Calculated properties

crystal  space group  system  theory  remark  result
NbMo6  R-3  neutral Mo on the Nb site, 35-atom supercell  hybrid DFT (HSE06)  -  DOS near E_F (about ±0.4 eV) 0.436 states/eV per atom
Mg2Sc3Pd3  P6_3/mcm  -  hybrid DFT (HSE06)  -  DOS near E_F (about ±0.4 eV) 0.607 states/eV per atom
Ba2CaYTe4  P2/m  neutral vacant Te site (next to 3 Ba, 2 Ca and 1 Y), 32-atom supercell  hybrid DFT (HSE06)  -  DOS near E_F (about ±0.4 eV) 0.318 states/eV per atom
MgLa2N2  I4/mmm  Cd substituting for Mg, 1 out of 5  DFT (PBEsol)  -  DOS near E_F (about ±0.4 eV) 0.351 states/eV per atom
Pd11In5  P2/m  neutral vacant Pd site (site 2 of 7), 32-atom supercell  r2SCAN+SOC  -  DOS near E_F (about ±0.4 eV) 0.357 states/eV per atom
Co11Pd3  P3m1  Zn substituting for Co (site 9 of 11), Zn doping level: 3.03%  DFT (r2SCAN)  -  DOS near E_F (about ±0.4 eV) 0.724 states/eV per atom; spin polarization near the Fermi level -62.87 %; net spin magnetization integrated over the cell 60.11 μ_B; maximum atom-resolved spin moment 1.933 μ_B
alpha-Cr5Al8  -  -  v2-sregTM  doubtful  DOS near E_F (about ±0.4 eV) 0.653 states/eV per atom; spin polarization near the Fermi level -12.67 %; maximum atom-resolved spin moment 2.481 μ_B
TaPt3S4Se4  P3m1  -  HSE06+D3(BJ)  -  DOS near E_F (about ±0.4 eV) 0.147 states/eV per atom
Sc3PdO  Cmcm  neutral vacant Sc site (14-fold site), 30-atom supercell  vdW-DF2  -  DOS near E_F (about ±0.4 eV) 0.865 states/eV per atom
Ti2V3Fe  R-3m  Nb substituting for Ti, 12.5% Nb  r2SCAN+rVV10  -  DOS near E_F (about ±0.4 eV) 0.857 states/eV per atom
CaPd2NiGa4  R-3m  -  DFT (r2SCAN)  -  DOS near E_F (about ±0.4 eV) 0.371 states/eV per atom
Ta  P6_3/mmc  Ti at a substitutional site (16-fold site), 1 out of 36  hybrid DFT (HSE06)  -  DOS near E_F (about ±0.4 eV) 0.669 states/eV per atom
NiCu2In  P4/mmm  Sn substituting for In, 1 in 8  DFT (PBEsol)  -  DOS near E_F (about ±0.4 eV) 0.454 states/eV per atom
Fe3Pt4PdNi4  Pm  neutral Ni on the Fe site (next to 5 Ni and 7 Pt), 24-atom supercell  hybrid DFT (HSE06)  -  DOS near E_F (about ±0.4 eV) 0.281 states/eV per atom; spin polarization near the Fermi level -28.04 %; net spin magnetization integrated over the cell 30.31 μ_B; maximum atom-resolved spin moment 3.691 μ_B
Ti2Pt2Se5Te3  P3m1  Sb substituting for Te (site 2 of 3), 1 out of 9  rVV10  -  DOS near E_F (about ±0.4 eV) 0.555 states/eV per atom; spin polarization near the Fermi level 7.99 %; net spin magnetization integrated over the cell 0.507 μ_B; maximum atom-resolved spin moment 0.172 μ_B
YRu2GeP  I4mm  neutral Ru vacancy, 25-atom cell  DFT (r2SCAN)  -  DOS near E_F (about ±0.4 eV) 0.417 states/eV per atom